DFT results

Ge diffusion along the Σ7 (21-30)[0001] symmetric tilt grain boundary in hcp Ru | DFT-r2SCAN (remark: this method missed its lab check) | segregation energy referenced to the solute's lowest-energy site in bulk Ru (negative values favor segregation): -1.22 eV
C diffusion along the Ru(0001)/N-terminated TiN(111) coincidence interface, 16:13 surface unit cells, twist angle 13.9°, in-plane strain in TiN of 0.3% and 0.3% | DFT-r2SCAN (remark: this method missed its lab check; an idealized interface) | segregation energy referenced to the solute's lowest-energy site in bulk Ru (negative values favor segregation): -0.33 eV
H diffusion along the coincidence interface of Ru(0001) with two sheets of graphene, 13:16 interface supercell, layers twisted by 13.9°, graphene lattice strained -1% and -1% | r2SCAN+rVV10 (remark: the same calculation in r2SCAN missed its lab check; an idealized interface) | segregation energy referenced to the solute's lowest-energy site in bulk Ru (negative values favor segregation): -0.49 eV
Zn diffusion along the coincidence interface of Ru(0001) with O-terminated α-quartz SiO2(0001), 13:4 surface unit cells, twist angle 13.9°, in-plane strain in SiO2 of -0.9% and -0.9% | DFT-r2SCAN (remark: this method missed its lab check; an idealized interface; metastable, as the host can rebuild around the defect) | segregation energy referenced to the solute's lowest-energy site in bulk Ru (negative values favor segregation): -1.34 eV